Crystal, Space group, Case, Theory, Remark, Result, experiment
Os3Ru4Nb9, Pm-3m, -, DFT-PBE, -, volume 16.3 Å³/atom, -
VFeLiO4, Cmcm, -, r2SCAN+U, -, density 3.83 g/cm³; energy above competing phases 12 meV/atom, -
Li5OCl3, P4/nmm, NM calculation, DFT-r2SCAN, -, density 2.06 g/cm³; cohesive energy 3.65 eV/atom, -
Al2PtNi, Fm-3m, -, DFT-PBE, -, energy of formation -0.81 eV/atom, -
Au3Hf5Si, P63/mcm, -, "the learned potential PET-MAD, at its own relaxed structure and not DFT's", -, "volume in a learned potential, at its own relaxed structure 19.14 Å³ per atom; formation energy in a learned potential, at its own relaxed structures -0.531 eV per atom; energy above rivals in a learned potential, at its own relaxed structures 104 meV per atom", -
Fe3MnGe2, Amm2, -, DFT-r2SCAN, -, largest atomic moment 3.29 μB; magnetisation 1.47 T; size of the spin polarisation at Fermi level 56 %; lead of parallel spins over the best other order 23 meV per magnetic atom, -
TiLaN2F, Cc, -, r2SCANh, -, net moment 0.00 μB/atom, -
tetragonal Ba2YCu3O6, P4/mmm, -, DFT-r2SCAN, -, density 6.13 g/cm³; energy above competing phases -14 meV/atom; cohesive energy 5.21 eV/atom, "density 6.19 g/cm³ (tetragonal oxygen-defect perovskite, single crystal, X-ray density from cell, single-crystal X-ray diffraction)"
CsLiMn2As2, P4/nmm, element: Mn, r2SCAN+U+V (U and V by linear response), -, band gap by r2SCAN+U+V 1.37 eV, -
IrCoGdSi2, I-4m2, -, DFT-r2SCAN, -, largest atomic moment 7.12 μB; magnetisation 0.00 T; size of the spin polarisation at Fermi level 0.0 %; lead of parallel spins over the best other order -27 meV per magnetic atom, -
WScC2, I41/amd, -, DFT-r2SCAN, -, density 9.58 g/cm³; cohesive energy 7.24 eV/atom; states at Fermi level 0.227 per eV per atom, -
double perovskite NbGdSr2O6, -, -, DFT-r2SCAN, the magnetic order is undecided, largest atomic moment 6.84 μB; magnetisation 0.57 T; lead of parallel spins over the best other order 0.0 meV per magnetic atom, -
MnK2Cl6, Fm-3m, -, r2SCAN+U, -, computed least direct gap 1.12 eV, -
FePO4-II, -, -, r2SCAN+U, -, computed band gap 2.32 eV, -
LaCaF5, I41md, -, DFT-r2SCAN, -, computed least direct gap 6.63 eV, -
V2Cs2HBr5, Amm2, -, r2SCAN+U, -, net moment 0.00 μB/atom, -
Hg2Ca, P6/mmm, -, DFT-r2SCAN, -, density 9.73 g/cm³; energy above competing phases -40 meV/atom; states at Fermi level 0.41 per eV per atom, -
TiZnF6, R-3, NM calculation, DFT-r2SCAN, -, computed least direct gap 4.65 eV, -
V2NaF6, P-31m, -, r2SCAN+rVV10, the magnetic order is undecided, largest atomic moment 1.91 μB; magnetisation 0.52 T; size of the spin polarisation at Fermi level 100 %; lead of parallel spins over the best other order 0.0 meV per magnetic atom, -
NiHf2Te2, P63/mmc, -, r2SCAN+rVV10, -, energy of formation -0.43 eV/atom, -
YLiCs2Sb2, P42/nmc, -, DFT-r2SCAN, -, energy of formation -0.91 eV/atom, -
BeO, Fm-3m, -, DFT-PBE, -, bulk modulus 242 GPa, "BeO (hexagonal, P63mc): bulk modulus 224.4 GPa (from single-crystal elastic constants)"
Be2MgAs2, P-3m1, -, r2SCAN+rVV10, -, volume 15.8 Å³/atom, -
Al2Ti6CO, P4/mnc, -, DFT-r2SCAN, -, density 4.35 g/cm³; cohesive energy 5.57 eV/atom; states at Fermi level 0.81 per eV per atom, -